First-principles data

| Crystal | Symmetry | Method | Remark | Electron effective mass m* [m0] |
|---|---|---|---|---|
| AgBa₂Br₅ | C2/c, No. 15 | PBEsol | - | 0.35 |
| HfSi₃C₄ | R3m, No. 160 | HSE06 | - | 0.77 |
| KNaS2O5 | P21/m | PBEsol | - | 1.72 |
| Rb₃PSe₄ | I4̄3m, No. 217 | BEEF-vdW | - | 0.41 |
| CsRbK₂ZnAs₂ | R3m, No. 160 | HSE06 | - | 0.26 |
| AsSI | C2/m, No. 12 | r²SCAN+D3(BJ) | - | 0.24 |
| MgCdGe₂BiAs₃ | P1, No. 1 | r2SCAN | doubtful: the gap is so narrow that the bands may be inverted | 0.03 |
| RbBiSTe | R3m, No. 160 | PBEsol | - | 0.16 |
| Li₃Ba₂SrP₃ | R32, No. 155 | GAM | - | 0.16 |
| AgAlSiO₄ | I4̄, No. 82 | SG4 | - | 0.44 |
| KTaF6 | R-3 | PBEsol | doubtful | 7.39 |
| ordered Ga₀.₅Al₀.₅P₀.₇₅Sb₀.₂₅ | R3m, No. 160 | SCAN | - | 0.16 |
| Mg₂SrO₃ | P3̄m1, No. 164 | LDA | - | 0.69 |
| Pb₃CdSnS₅ | R3m, No. 160 | r2SCAN | doubtful | 0.28 |
| ordered Mg₀.₂Cd₀.₈Te | I4̄, No. 82 | PBEsol | - | 0.08 |
| Y3CuO6 | P-1 | MGGAC | - | 2.11 |
| CsKSe | P4₂/mmc, No. 131 | PBEsol | - | 0.33 |
| ScSi₂TaO₈ | I4̄m2, No. 119 | HSE06 | - | 1.72 |
| CaMg₃AsSe₂Cl | Immm, No. 71 | r2SCAN | - | 0.35 |
| NaCa₄B₃N₆ | Im3̄m, No. 229 | SG4 | - | 0.39 |
| In2BaCl2Br2 | C2/m | rVV10 | - | 0.51 |
| Al₂CS | P4̄m2, No. 115 | TASK | - | 0.27 |
| Sc4GaAs5 | Imm2 | OFR2 | - | 1.57 |
| CaPdF₆ | Fm3̄m, No. 225 | r2SCAN | doubtful | 1.74 |
| Tl₂SnCd₂Te₄ | C2/m, No. 12 | r2SCAN | doubtful | 0.18 |
| ordered Mg₀.₇₅Hg₀.₂₅S | Cmmm, No. 65 | EV93 | - | 0.26 |
| Ag₂HgSiSTe₃ | Cm, No. 8 | PBEsol+U | - | 0.09 |
| ordered CdS₀.₆Te₀.₄ | Imm2, No. 44 | r2SCAN | - | 0.11 |
| CuGa₃P₂S₂ | P4̄m2, No. 115 | PBEsol | - | 0.12 |
| PbZnHg2S4 | I-42m | PBEsol | - | 0.34 |
| ordered In₀.₅Al₀.₅Se | Pnma, No. 62 | LDA | - | 0.25 |
| CsK3H4 | I4/mmm | PBEsol | - | 0.51 |